Computed values

Calculations on B4CdLi8O12Sr (space group #10) with DFT-PBE yield an average distance from the Cd site to its 6 nearest neighbors of 2.369 angstrom. With DFT-PBE, we obtain for CdO4SnZn2 (space group #12) an average distance from the Cd site to its 6 nearest neighbors of 2.385 angstrom. Calculations on Cd2S3Se3Sn4 (space group #10) with DFT-PBEsol yield an average distance from the Cd site to its 6 nearest neighbors of 2.803 angstrom. With DFT-PBE, we obtain for CdMg5O6 (space group #12) an average distance from the Cd site to its 6 nearest neighbors of 2.292 angstrom.